formula & space group & method & unscreened plasma energy of free electrons [eV] & least unscreened plasma energy over polarisations [eV] & plasmonic quality −ε1/ε2 at 633 nm & sunlight absorbed by an opaque piece [%] & daylight through a 10 nm film [%] & width of hyperbolic range [eV] \\
\hline
Al2 Pd9 Pt1 & P4/mmm, tetragonal & r²SCAN & 3.87 & 3.43 & 0.65 & 31 & 24 & 0.00 \\